* Zn3Be2S4Se (R3m), +0.8% uniaxial strain along [11-20]: DFT-r2SCAN electron effective mass m* 0.43 m_e
* ordered In0.75Ga0.25Te0.25Se0.75 (P3m1), -1.2% biaxial strain in the (0001) plane: PBE+D3(BJ) electron effective mass m* 0.08 m_e
* titanium(IV) oxide (P3221), on the lattice of SnO2: DFT (LDA) electron effective mass m* 1.84 m_e; vs lab value: unstrained TiO2 (anatase, I41/amd): electron mass 1 m_e (smallest effective mass, slightly oxygen-deficient)
* Na2TaNbO6 (P4/mmm): DFT-PBEsol (remark: doubtful) electron effective mass m* 0.40 m_e
* Ti2ZrPb3O9 (Pmm2), +2% biaxial strain in the (001) plane: DFT-PBE (remark: doubtful) electron effective mass m* 1.22 m_e
* ordered Sn0.5Ge0.5Sb2Te4, 2D form, +1% biaxial strain in its plane: DFT-PBEsol electron effective mass m* 0.10 m_e
* Ga3AlAs4 (Pmm2): DFT-PBE electron effective mass m* 0.03 m_e
* Mg2TiSiO6 (R3): DFT-r2SCAN electron effective mass m* 2.32 m_e
* dibismuth tritelluride (R-3m): PBE+D3(BJ) (remark: doubtful: the gap is so narrow that the bands may be inverted) electron effective mass m* 0.08 m_e; vs lab value: electron mass 0.58 m_e (tetradymite, density-of-states)
* InYAl2N4 (P-42m), +0.5% biaxial strain in the (110) plane: DFT-PBEsol electron effective mass m* 0.21 m_e
* GaScCu2O4 (P-3m1): AM05+U electron effective mass m* 0.45 m_e
* YNaC2O6 (C2), +0.8% uniaxial strain along [100]: DFT-PBE (remark: doubtful) electron effective mass m* 2.10 m_e
* La2ScAlO6 (P4/mmm): DFT-PBE (remark: doubtful) electron effective mass m* 0.73 m_e
* ordered Mg0.4Cd0.2Zn0.4O (R3m): DFT-PBEsol electron effective mass m* 0.19 m_e
* SnHf3O8 (P2/m), at 3 GPa: mBJ electron effective mass m* 0.72 m_e
* ordered W0.5Mo0.5SeTe (P-6m2): PBE+D3(BJ) electron effective mass m* 0.69 m_e
* ordered Hg0.25Zn0.75Te (Amm2), -2% uniaxial strain along [010]: DFT (LDA) electron effective mass m* 0.06 m_e
* spinel trisilicon tetranitride, at 16 GPa: DFT-PBE electron effective mass m* 0.39 m_e; vs lab value: Si3N4 (amorphous): electron mass 0.5 m_e (film, approximate value)
* GaIn2BiO6 (R3): DFT-PBEsol electron effective mass m* 0.53 m_e
* HfMgK2O4 (C2/m), +1% uniaxial strain along [001]: DFT-PBE electron effective mass m* 0.82 m_e
* GaSc3YN5 (Cm): DFT-PBEsol electron effective mass m* 0.27 m_e
* ordered W0.5Mo0.5S2 (R3m), +0.75% biaxial strain in the (0001) plane: PBE+D3(BJ) electron effective mass m* 0.67 m_e
* BeS2 (Cccm), +4.5% biaxial strain in the (001) plane: DFT-PBEsol electron effective mass m* 0.37 m_e
* ordered Ge0.25Si0.75 (P3m1): GFN1-xTB (tight binding) electron effective mass m* 0.30 m_e